Computed values

With r2SCAN, we obtain for Au5Ag (Cmmm) (remark: without LO-TO splitting) a highest zone-center phonon frequency of 146 cm⁻¹.
Calculations on CuAu I (under uniaxial strain of -2.4% in the [001] direction, other dimensions fixed) with r2SCAN yield a calculated band gap of 0.0 eV.
Calculations on ordered CaMg0.5Zn0.5Ga2Al (C222) with PET-MAD-S 1.6 (machine-learned potential) yield a formation energy of -0.4 eV per atom.
Calculations on GaInS3 (Cmc21) with rVV10 yield a volume of 23 Å³ per atom.
Calculations on AlAg2Sc3 (P-3m1) with LDA yield a volume of 19 Å³ per atom.
Calculations on Zn3AgMg2 (R-3m) with r2SCAN yield a density of states within about 0.4 eV of the Fermi level of 0.239 states/eV per atom.
Calculations on TiZrW2N4 (Amm2) (on the lattice of TiNbW2N4) with PBEsol (remark: doubtful) yield an electron-phonon coupling constant λ of 0.108 and an electrons' mean free path at 300 K of 17.61 nm.
Calculations on ordered Cd0.75Zn0.25S0.25Te0.75 (R3m) (biaxially strained by +3% in the (11-20) plane, cell otherwise fixed) with HSE06 yield a mean distance to the nearest neighbour of 2.716 Å, a shortest distance from S to its first shell of neighbours of 2.593 Å and a longest distance from S to its first shell of neighbours of 2.745 Å.
With PET-OMAD-S+D3(BJ) (machine-learned potential), we obtain for SnCdAg2Te4 (I-42m) (remark: without LO-TO splitting) a highest zone-center phonon frequency of 189 cm⁻¹.
With MACE-MPA-0 (machine-learned potential), we obtain for In2BNP2 (Cm) (-2.25% [001] uniaxial strain) a lowest optical phonon at the zone centre (negative if imaginary) of 69.38 cm⁻¹.
Calculations on Hf2LaNaO6 (R3) with PBEsol (remark: doubtful) yield a hole mass (harmonic mean over directions) of 3.446 m_e.
Calculations on Li2YAlO4 (I-42m) with PET-OMAD-S (machine-learned potential) yield a lowest optical phonon at the zone centre (negative if imaginary) of 202.6 cm⁻¹.